With PBEsol0, we obtain for monoclinic AlTaCl8 in P2 a theoretical VBM–CBM gap of 4.61 eV.
With GLLB-SC, we obtain for orthorhombic SnC2O6 in C222 a theoretical VBM–CBM gap of 4.82 eV.
Calculations on orthorhombic K2NaGaP2 in Ibam (-3% [010] uniaxial strain) with PBE+D4 yield a theoretical VBM–CBM gap of 1.47 eV.
With GGA-PBE, we obtain for AlTaO4 in C2/c a theoretical VBM–CBM gap of 3.36 eV.